DFT results

Within r²SCAN + spin-orbit coupling, electrons in the conduction band of AlNaP<sub>2</sub>S<sub>6</sub> (#43) is found to have a maximum power factor divided by relaxation time at 300 K of 7.3 ×10¹⁰ W/(m K² s), a maximum power factor divided by relaxation time at 600 K of 17 ×10¹⁰ W/(m K² s) and a maximum power factor divided by relaxation time at 900 K of 24 ×10¹⁰ W/(m K² s).
Holes in AgCuIn2Te2Se2 (C2) was studied in r²SCAN + spin-orbit coupling (remark: The undoped crystal's own electrons and holes change the coefficient by 10 μV/K or more up to 10¹⁸ per cm³ at 300 K, up to 10¹⁹ at 600 K and up to 10²⁰ at 900 K, and the second set's often at heavier doping and lower temperature too. Those values, of which some even have their sign reversed, hang on the gap, and on giving electrons and holes the same relaxation time. r2SCAN usually makes a gap too narrow. HSE06 gives these bands a gap of 0.65 eV), where its peak thermoelectric power factor per relaxation time at 300 K for a thermopower magnitude of 100 μV/K or more equals 5.5 ×10¹⁰ W/(m K² s) and its peak thermoelectric power factor per relaxation time at 600 K for a thermopower magnitude of 100 μV/K or more equals 22 ×10¹⁰ W/(m K² s).
Sc2GeTe4 (C2/m) was studied in r²SCAN+rVV10, where its Sc–Te nearest-neighbor distance equals 2.87 Å and its Ge–Te nearest-neighbor distance equals 2.97 Å.
Within DFT (r2SCAN), Bi<sub>3</sub>TeO<sub>9</sub>B (#173) is found to have an E<sub>hull</sub> of 0.0 meV atom⁻¹, a cohesive energy E<sub>c</sub> of 4.47 eV per atom, a D<sub>calc</sub> of 7.67 g cm⁻³ and a ΔE<sub>f</sub> with SOC of -1.439 eV per atom.